Simulation summary

r2SCAN+D3(BJ) run on Zr2HfN3 (Immm) finished: computed bandgap = 0.00 eV